Computed values

Cu3Ti (10-10) surface (space group P6_3/mmc), film thickness 9.2 Å | v2-sregTM | density of states within about 0.2 eV of the Fermi level: 0.683 states/eV per atom
Zn2BeMgO4 (space group I-42m), neutral Be antisite on the Zn site, 40-atom supercell, referenced to the pure elements | DFT (r2SCAN) | defect formation energy: -2.14 eV
HfLa4As5 (100) surface (space group I4), film thickness 9.4 Å | HISS (remark: doubtful) | density of states within about 0.2 eV of the Fermi level: 0.296 states/eV per atom
Ru2B3 (space group P6_3/mmc), Br dopant on a B site (6-fold site), 1 of 24 replaced | hybrid DFT (HSE06) | substitution energy: 7.81 eV
TlLu2F7 (100) surface (space group Cmmm), film thickness 13.7 Å | hybrid DFT (HSE06) | ionization energy: 8.56 eV
Co5Mo (10-10) surface (space group P-62m), film thickness 3.8 Å | vdW-DF2 | density of states within about 0.2 eV of the Fermi level: 1.778 states/eV per atom | spin polarisation near the Fermi level: -39.64 % | largest spin moment on one atom: 1.374 μB
MnPdNiGa (space group I-4m2), (100) surface, 3.8 Å film | DFT (PBEsol) | net moment: 1.09 μB/atom
Sc2MnGe2 (space group P4/mbm), (100) surface, 6.5 Å film | DFT (r2SCAN) (remark: not the ground state) | mean distance to the nearest neighbour: 2.657 Å | distance between the film's outermost nuclei: 5.460 Å | shortest distance between two atoms: 2.556 Å
PtCo (001) surface (space group P4/nmm), film thickness 14.4 Å | PBEsol+DMFT | largest lasting moment of a d shell in the paramagnet: 1.262 μB | largest instantaneous moment of a d shell: 1.779 μB | mass enhancement of the quasiparticles: 3.085
Ti2CSb (11-20) surface (space group R-3m), film thickness 9.6 Å | DFT (PBEsol) | work function: 4.00 eV
In3Ga2Sb5 (space group Cm), Si substituting for Ga, 1 in 6 | OFR2 | theoretical gap between filled and empty levels: 0.000 eV
PbSe (space group C2/m) | rVV10 | lattice constant a: 7.356 Å | lattice constant b: 4.250 Å | lattice constant c: 8.674 Å | density: 7.313 g/cm³ | mean distance to the nearest neighbour: 2.865 Å | mean distance from Pb to its 3 nearest neighbours: 2.865 Å; vs measured: PbSe (clausthalite, Fm-3m): density = 8.1 g/cm³ (288 K)